Calculated properties

crystal & case & functional & remark & result \\
\hline
an O vacancy near the interface of HfO2/SiO2 on Si(110) & 0.9 Å into the amorphous HfO2 from interface 2, the first interface of SiO2 with HfO2, at a site bonded to 3 Hf & DFT-HSE06 & one site in one model & net spin magnetic moment in charge state +1 1 Bohr magnetons; closest Hf–Hf distance across the vacancy at charge +1 3.43 angstrom; largest atomic Hirshfeld spin population, on Hf, charge state +1 0.34 Bohr magnetons \\
Sb_Sn in free-standing monolayer 1T-SnSe₂ & - & DFT-HSE06 & such sites, shapes and spins missed their lab check & M_tot (spin only, q = +1) 0.0 Bohr magnetons; shortest Sb–Se interatomic distance at charge +1 2.67 angstrom; Bader charge of the Sb atom in charge state +1 1.35 e; M_tot (spin only, q = 0) 1 Bohr magnetons; shortest Sb–Se interatomic distance at charge 0 2.75 angstrom; Bader charge of the Sb atom in charge state 0 1.21 e \\
near-interfacial V_O in model 2 of an amorphous SiO₂/InGaZnO₄ bilayer, both layers amorphous & 1.8 Å from interface 2 in a-SiO₂, coordinated by 1 In and 1 Si & DFT-HSE06 & one site in one model & net spin magnetic moment in charge state 0 0.00 Bohr magnetons; shortest Si-In distance across the vacancy in charge state 0 2.70 angstrom \\
V_Ga close to the coherent Al₀.₅Ga₀.₅N/GaN(0001) heterointerface, Al₀.₅Ga₀.₅N strained to GaN & in Al₀.₅Ga₀.₅N, 6.0 Å from interface 2 (GaN (0001̄), N face, against Al₀.₅Ga₀.₅N), 4 N neighbours & DFT-HSE06 & one site in one model; a broken-symmetry spin state & net spin magnetic moment in charge state +1 0.00 Bohr magnetons; closest N–N distance across the vacancy at charge +1 3.57 angstrom; largest atomic Hirshfeld spin population, on N, charge state +1 0.74 Bohr magnetons \\
oxygen-vacancy–hydrogen complex near the interface of an amorphous HfO₂ film on amorphous In₃GaZn₂O₈ & distance from interface 1 into the amorphous In₃GaZn₂O₈: 2.9 Å & DFT-HSE06 & one site in one model; the passivant doesn't stay bonded at the defect; its depth differs with its charge & net spin magnetic moment in charge state +3 0.00 Bohr magnetons; length of the shortest bond formed by the H atom, with O, charge state +3 0.998 angstrom; intrinsic atomic orbital charge, H atom, q = +3 0.37 e \\
freestanding monolayer 2H-MoSe₂ with NH₂ at the Se site & - & DFT-HSE06 & such sites, shapes and spins missed their lab check & M_tot (spin only, q = +1) 0.0 Bohr magnetons; M_tot (spin only, q = 0) 1 Bohr magnetons; M_tot (spin only, q = -1) 0.0 Bohr magnetons \\
oxygen vacancy (V_O) in the vicinity of the SiO₂/Si(110) interface & 0.6 Å deep in the a-SiO₂ layer measured from interface 2, bonded to 2 Si & DFT-HSE06 & one site in one model & net spin magnetic moment in charge state +2 0.00 Bohr magnetons; closest Si–Si distance across the vacancy at charge +2 4.77 angstrom \\
O vacancy with added H near the interface of SiO2 on 4H-SiC(11-20) & distance from interface 1 into the amorphous SiO₂: 0.6 Å & DFT-HSE06 & one site in one model; the passivant doesn't stay bonded at the defect & net spin magnetic moment in charge state -1 0.00 Bohr magnetons; length of the shortest bond formed by the H atom, with O, charge state -1 0.981 angstrom; intrinsic atomic orbital charge, H atom, q = -1 0.38 e \\
Ge dangling bond with mixed back-bonding (two Si, one Ge) near SiO₂-covered relaxed Si₀.₂₅Ge₀.₇₅(001) & distance from interface 1 into the Si₀.₂₅Ge₀.₇₅: 0.9 Å & DFT-HSE06 & one site in one model & net spin magnetic moment in charge state -1 0.00 Bohr magnetons; length of the shortest bond formed by the Ge atom, with Si, charge state -1 2.449 angstrom; intrinsic atomic orbital charge, Ge atom, q = -1 -0.31 e \\
single Al atom adsorbed on a suspended 2H-WSe₂ monolayer & - & DFT-HSE06 & such sites, shapes and spins missed their lab check & M_tot (spin only, q = +1) 0.0 Bohr magnetons; shortest Al–Se interatomic distance at charge +1 2.76 angstrom; height of the Al atom above the outermost atomic plane (q = +1) 1.96 angstrom; Bader charge of the Al atom in charge state +1 0.88 e; M_tot (spin only, q = 0) 1 Bohr magnetons; shortest Al–Se interatomic distance at charge 0 2.69 angstrom \\
fluorine atom replacing sulfur in a free-standing GaS monolayer & - & DFT-HSE06 & such sites, shapes and spins missed their lab check & M_tot (spin only, q = -1) 0.0 Bohr magnetons; shortest F–Ga interatomic distance at charge -1 1.85 angstrom; Bader charge of the F atom in charge state -1 -0.81 e \\
interstitial-type H defect near the interface of a monoclinic HfO₂(001) layer on non-crystalline SiO₂ & site in a-SiO₂ at 3.4 Å from interface no. 2, bound to 1 O in the +1 state and to 1 Si in the -1 state & DFT-HSE06 & one site in one model & net spin magnetic moment in charge state 0 1 Bohr magnetons; intrinsic atomic orbital charge, H atom, q = 0 0.01 e; largest atomic Hirshfeld spin population, on H, charge state 0 0.75 Bohr magnetons \\
h-BN (monolayer, free-standing), defect: H_N & - & DFT-HSE06 & such sites, shapes and spins missed their lab check & M_tot (spin only, q = 0) 0.0 Bohr magnetons; shortest H–B interatomic distance at charge 0 1.20 angstrom; Bader charge of the H atom in charge state 0 -0.66 e; M_tot (spin only, q = -1) 1 Bohr magnetons; shortest H–B interatomic distance at charge -1 1.20 angstrom; Bader charge of the H atom in charge state -1 -0.67 e \\
DB_Ge (Ge2O back-bond configuration) with added Cl near the HfO₂/Ge(001) interface & 0.3 Å into the germanium from its lower (001) interface with HfO₂ (interface 2) & DFT-HSE06 & one site in one model & net spin magnetic moment in charge state 0 0.00 Bohr magnetons; length of the shortest bond formed by the Cl atom, with Ge, charge state 0 2.11 angstrom; intrinsic atomic orbital charge, Cl atom, q = 0 -0.16 e \\
O-deficient site (V_O) with 2 H added, close to the a-HfO₂/a-InGaZnO₄ interface & distance from interface 1 into the amorphous InGaZnO₄: 0.8 Å & DFT-HSE06 & one site in one model & net spin magnetic moment in charge state +2 0.00 Bohr magnetons \\
one P atom on free-standing monolayer h-BN with a divacancy & in its as-landed position & rev-vdW-DF2 on r2SCAN+rVV10 geometries & bonds of the sheet break open & total magnetic moment 1 Bohr magnetons \\
lone Cl atom on a single substrate-free layer of pristine 2D h-BN & at the saddle point for passage through the sheet & rev-vdW-DF2 on r2SCAN+rVV10 geometries & bonds of the sheet break open & total magnetic moment 1 Bohr magnetons \\
Mg substitutional at the W site of freestanding single-layer 2H-WS₂ & - & DFT-HSE06 & such sites, shapes and spins missed their lab check & M_tot (spin only, q = +1) 1 Bohr magnetons; shortest Mg–S interatomic distance at charge +1 2.50 angstrom; Bader charge of the Mg atom in charge state +1 1.68 e; shortest Mg–S interatomic distance at charge 0 2.51 angstrom; Bader charge of the Mg atom in charge state 0 1.68 e; M_tot (spin only, q = -1) 1 Bohr magnetons \\
complex of Mo-site vanadium and a neighboring hydrogen adatom in freestanding single-layer 2H-MoS₂ & - & DFT-HSE06 & such sites, shapes and spins missed their lab check & M_tot (spin only, q = 0) 0.0 Bohr magnetons; shortest V–S interatomic distance at charge 0 2.30 angstrom; Bader charge of the V atom in charge state 0 1.45 e; shortest H–S interatomic distance at charge 0 1.35 angstrom; height of the H atom above the outermost atomic plane (q = 0) 1.20 angstrom; Bader charge of the H atom in charge state 0 0.07 e \\
(O₂)_S defect in isolated 1L 1T-PtS₂ & - & DFT-HSE06 & such sites, shapes and spins missed their lab check & M_tot (spin only, q = +1) 1 Bohr magnetons; M_tot (spin only, q = 0) 0.0 Bohr magnetons; M_tot (spin only, q = -1) 1 Bohr magnetons \\
interstitial H near the strained-Si₀.₅Ge₀.₅/Si(001) interface (pseudomorphic) & interface 1, 6.8 Å deep in Si, 2 bonded Si neighbours when charged +1, 1 when charged -1 & DFT-HSE06 & one site in one model & net spin magnetic moment in charge state 0 1 Bohr magnetons; length of the shortest bond formed by the H atom, with Si, charge state 0 1.625 angstrom; intrinsic atomic orbital charge, H atom, q = 0 -0.11 e; largest atomic Hirshfeld spin population, on Si, charge state 0 0.17 Bohr magnetons \\
H at an interstitial site near the interface between HfO₂/SiO₂ and strained Si₀.₇₅Ge₀.₂₅(001) (in-plane lattice parameter of Si) & 0.4 Å from interface 4 on the Si₀.₇₅Ge₀.₂₅ side, bottom Si₀.₇₅Ge₀.₂₅(001) surface in contact with SiO₂, bound to 2 Si in the +1 charge state and 1 Si in the -1 state & DFT-HSE06 & one site in one model & net spin magnetic moment in charge state -1 0.00 Bohr magnetons; length of the shortest bond formed by the H atom, with Si, charge state -1 1.547 angstrom; intrinsic atomic orbital charge, H atom, q = -1 -0.23 e \\
V_O near the a-HfO₂/1L-WSe₂ interface & 5.0 Å deep in the a-HfO₂ layer measured from interface 2, bonded to 3 Hf & HSE06+D3(BJ) & one site in one model & net spin magnetic moment in charge state +1 1 Bohr magnetons; closest Hf–Hf distance across the vacancy at charge +1 3.52 angstrom; largest atomic Hirshfeld spin population, on Hf, charge state +1 0.24 Bohr magnetons \\
single H atom on a pristine freestanding hexagonal SiO₂ bilayer & at its deepest site & r2SCAN+rVV10 & - & total magnetic moment 1 Bohr magnetons \\
V_O defect in the interface region of a-Al₂O₃ on a-InGaZnO₄ & 5.1 Å from interface 1 in a-InGaZnO₄, coordinated by 2 Ga and 2 Zn & DFT-HSE06 & one site in one model & net spin magnetic moment in charge state 0 0.00 Bohr magnetons; shortest Ga-Zn distance across the vacancy in charge state 0 2.40 angstrom \\
oxygen-vacancy–nitrogen complex near the interface of an amorphous HfO₂ film on amorphous In₂O₃ & distance from interface 1 into the amorphous HfO₂: 0.0 Å & DFT-HSE06 & one site in one model & net spin magnetic moment in charge state 0 1 Bohr magnetons; length of the shortest bond formed by the N atom, with Hf, charge state 0 2.183 angstrom; intrinsic atomic orbital charge, N atom, q = 0 -0.73 e; largest atomic Hirshfeld spin population, on N, charge state 0 0.63 Bohr magnetons \\
atomic oxygen (one atom) on free-standing single-layer graphene with one V_C defect & at the saddle point for passage through the sheet & r2SCAN+rVV10 & the top is no saddle, but the path's highest minimum & total magnetic moment 0.00 Bohr magnetons \\
H interstitial near where pseudomorphic Al₀.₂₅Ga₀.₇₅N meets the (0001) face of GaN & 0.1 Å into the Al0.25Ga0.75N from interface 2, the N face, (000-1), of GaN against Al0.25Ga0.75N, bonded to 1 Ga + 1 N at charge +1, bonded to 1 Al + 2 Ga at charge -1 & DFT-HSE06 & one site in one model & net spin magnetic moment in charge state +1 0.00 Bohr magnetons; length of the shortest bond formed by the H atom, with N, charge state +1 1.004 angstrom; intrinsic atomic orbital charge, H atom, q = +1 0.24 e \\
H interstitial near the amorphous Al₂O₃/amorphous InGa₃Zn₂O₈ interface & depth of 3.0 Å in amorphous InGa₃Zn₂O₈ from interface 2, 1 O neighbor(s) in charge state +1, 1 Ga and 1 In neighbor(s) in charge state -1 & DFT-HSE06 & one site in one model & net spin magnetic moment in charge state -1 0.00 Bohr magnetons; length of the shortest bond formed by the H atom, with Ga, charge state -1 1.536 angstrom; intrinsic atomic orbital charge, H atom, q = -1 -0.19 e \\
P_Se in free-standing monolayer 1T-PtSe₂ & - & DFT-HSE06 & such sites, shapes and spins missed their lab check & M_tot (spin only, q = +1) 0.0 Bohr magnetons; shortest P–Pt interatomic distance at charge +1 2.26 angstrom; Bader charge of the P atom in charge state +1 0.47 e; M_tot (spin only, q = 0) 1 Bohr magnetons; shortest P–Pt interatomic distance at charge 0 2.32 angstrom; Bader charge of the P atom in charge state 0 0.32 e \\
V_O near the interfaces of a Hf₀.₅Zr₀.₅O₂/SiO₂ bilayer on Si(001) & 0.9 Å into the amorphous Hf0.5Zr0.5O2 from interface 3, the second interface of SiO2 with Hf0.5Zr0.5O2, at a site bonded to 1 Si + 2 Zr & DFT-HSE06 & one site in one model & net spin magnetic moment in charge state 0 0.00 Bohr magnetons; shortest Si-Zr distance across the vacancy in charge state 0 3.09 angstrom \\
Ga_In-H complex near the amorphous Al₂O₃/bixbyite In₂O₃(001) interface & located in bixbyite-type In₂O₃ at a distance of 3.7 Å from interface 1 & DFT-HSE06 & one site in one model & net spin magnetic moment in charge state +1 0.00 Bohr magnetons \\